Calculated properties

c-BAs, missing B atom next to C at the As position (v_B–C_As), C3v-symmetric defect, net charge -1
functional: HSE06 at r2SCAN's lattice
remark: the ground state's spin is unsure; another spin is lower in r2SCAN
mean distance from C to 3 B neighbours (for the defect's C, 64-site cell, one k-point): 1.636 Å